Calculated properties

The reaction thiophene → C4H3S* + H* (by C-H scission, on the surface's metal atoms) on clean (100) surface of TiN (1.16 nm² cell, gas at 10 Pa) was studied in transition-state theory on r2SCAN+rVV10 (remark: this method missed its lab check on sticking probabilities; assumes that the H is carried off), where its log10(net TOF / s⁻¹) at 150 °C, without competing reactions equals -5.7, its log10(net TOF / s⁻¹) at 250 °C, without competing reactions equals -3.6, its log10(net TOF / s⁻¹) at 350 °C, without competing reactions equals -2.9 and its log10(net TOF / s⁻¹) at 450 °C, without competing reactions equals -2.3.

Within r2SCAN-D4/SMD//B3LYP-D4, the aqueous cleavage of the Si-Si bond of SiH(OH)-Si on an edge of a ten-atom cage cut from silicon and capped with H, as on a (100) face (a cluster model of silicon) by water (3 further explicit waters, in pure water, direct path with no adduct) (remark: this method missed its lab check; the change with temperature is unreliable) is found to have a base-10 logarithm of the per-bond Eyring rate (s⁻¹) in neat water at 80 °C of 0.9 and a base-10 logarithm of the per-bond Eyring rate (s⁻¹) in neat water at 160 °C of 1.4.

An O atom (bonded to 3 In and 1 Ga at 1.98 to 2.25 Å) in amorphous In-Ga-Zn oxide (In:Ga:Zn = 3:1:1) (defect-free, quenched sample 1) was studied in HSE06 on r2SCAN geometries (remark: such values missed their lab check; a learned potential made the glass), where its oxygen-17 quadrupolar coupling C_Q equals 2.32 MHz.

Mo-decorated (213̄1) twin boundary in hcp Ru (one solute atom per 0.93 nm²) was studied in r2SCAN (remark: this method missed its lab check), where its solute segregation energy to the lowest-energy site from a substitutional site in bulk Ru (negative if bound) equals -0.33 eV.

the Al(CH₃)₃Cl* + Ti(CH₃)Cl₂* ⟶ Ti(CH₃)₂Cl₂* + Al(CH₃)₂Cl* step at the Al-terminated γ-TiAl (110) slab was studied in harmonic transition-state theory on RPBE//rev-vdW-DF2 (remark: the saddle is only one stage's, and another may be higher; DFT didn't follow the whole path), where its log10(k_rev/s⁻¹) at 300 °C, per site at unit coverages equals 6.1.

the gas-phase reaction GaMe2(NHMe) → GaHMe2 + HN=CH2 was studied in PBE0-D3(BJ), where its absolute value of the TS imaginary frequency equals 491 1/cm, its C-H distance of the breaking bond at the TS equals 1.780 Å, its Ga-N distance of the breaking bond at the TS equals 2.117 Å and its dTS(Ga-H), forming bond equals 1.685 Å.

Within PBEsol + Landauer transport, the silver-containing Σ = 5 (001) twist boundary in face-centred cubic Cu (substituting for Cu, 3.13 solute atoms per nm²) (remark: the same calculation in r2SCAN missed its lab check on pure metals' clean boundaries; may not be converged) is found to have an excess specific resistance relative to the clean boundary of 0.005 fΩ m², a resistance-area product of 0.165 fΩ m², a mean electron reflection probability of 15.5 % and a Landauer conductance divided by cross-sectional area of 0.9381 ×10¹⁵ S/m².

Within HSE06 on r2SCAN+rVV10 geometries, ZrO₂ in the monoclinic P21/c phase, Ga substituting on 6.25% of cation sites and F on 3.12% of anion sites (stress-free, one quasi-random Zr30Ga2O62F2 cell) (remark: not checked against measurements) is found to have a relative energy (polar Pca2_1 phase = 0) of -55.2 meV per formula unit.

Within r2SCAN, an O atom (bonded to 2 In and 1 Ga; 3.07 Å from the defect) at an O vacancy holding one H (charge -1; as H on metal; the missing O was bonded to 4 In; nearest metals In at 1.7 Å, In at 2.2 Å, In at 2.3 Å, In at 2.6 Å and In at 3.7 Å) in amorphous indium gallium zinc oxide with an atomic ratio of In:Ga:Zn = 5:1:6 (remark: such values missed their lab check; a learned potential made the glass; it may ionize in a larger cell; metals trap two of the electrons, and in HSE06 such forms are almost never as stable as charge +1) is found to have an oxygen-17 quadrupolar coupling C_Q of 2.56 MHz and an EFG asymmetry parameter η of 0.38.

gaseous AlMeEt⁻ (anion of: ethyl(methyl)aluminium) was studied in ωB97M-V//ωB97X-D3(BJ), where its ground-state spin multiplicity (2S + 1) equals 1.

Within r2SCAN-D4/SMD//B3LYP-D4, the splitting of Ge(OH)₃-OSiH₃ (model cluster for the oxide of SiGe) at its Ge–O bond by HF together with H₃O⁺ in aqueous medium (3 further explicit waters, etchant at 1 mol/L, its parts already together, associative path) (remark: this method missed its lab check; in ωB97M-V/SMD it lies below a neighboring minimum, so is no barrier from that side) is found to have a ΔG of TS2 vs. separated reactants (H transfer, 25 °C) of 11.9 kJ mol⁻¹.

SiHCl₃* → SiHCl₂* + Cl* on the Si-terminated tetragonal WSi₂(112) surface was studied in r2SCAN+rVV10//rev-vdW-DF2 (remark: not checked against measurements), where its reaction energy with each species adsorbed separately equals -1.50 eV.

Within ωB97M-V//ωB97X-D3(BJ), the gas-phase DI channel e⁻ + Ti(O)H → 2e⁻ + TiO⁺ + H (remark: not checked against measurements) is found to have a thermochemical threshold Eth(0 K) of 9.44 eV.

CHCOH(a) → CCOH(a) + H(a) on the Rh(211) facet was studied in rev-vdW-DF2, where its length of the breaking C-H bond in the transition state equals 1.57 Å, its imaginary frequency of the transition state (magnitude, rigid slab) equals 758 1/cm, its net Bader charge on the adsorbate in the activated complex equals -0.39 e and its ZPE difference between transition state and initial state equals -0.14 eV.

The etch step *WF + *F → WF2(g) (the W is an adatom, and takes F from the terrace) on W(110) with 0.9 F per nm² on its terrace (1.13 nm² cell) was studied in rev-vdW-DF2//r2SCAN+rVV10 (remark: not checked against measurements; its electronic state is in doubt), where its overall activation energy with desorption included, taken as the largest climb from any state to a later one equals 6.21 eV.

the gas-phase ion-pair dissociation e⁻ + BFBr → BBr⁺ + F⁻ + e⁻ was studied in ωB97M-V//ωB97X-D3(BJ) (remark: not checked against measurements), where its thermochemical threshold Eth(0 K) equals 11.77 eV.